Computed values

At the ωB97M-V//r²SCAN+rVV10 with a CCSD(T) cluster correction level, the reaction O-H* + SiMe3Cl → O-SiMe2Cl* + CH4 (first ligand exchange) on non-crystalline SiO2 with 4.1 surface OH per nm² (surface cell area 1.45 nm²) (remark: r2SCAN+rVV10 missed its lab check on barriers; one patch of a glass that a learned potential made) shows an energy barrier measured from the adsorbed state of 2.22 eV, a relative energy of the transition state (zero = separated reactants) of 1.36 eV, an Ea,rev (from adsorbed products) of 3.32 eV and an energetic span of the reaction path, desorption included (largest rise from any state to a later one) of 2.22 eV.
At the ωB97M-V//r²SCAN+rVV10 level, the etch step (*Si)SiF3 + HCl(g) → *SiH + SiClF3(g) (HCl breaking the last Si-Si back bond; once the site has reacted with 2 HF) on Si(100) 2×1 with both atoms of every dimer bearing one H (surface unit cell of 1.18 nm²) (remark: r2SCAN+rVV10 missed its lab check on barriers; a lower path may exist; other bonds change too) shows an energy barrier from the adsorbed state of 2.07 eV, an apparent activation barrier relative to the separated reactants of 1.88 eV and a reverse activation barrier relative to the adsorbed products of 2.28 eV.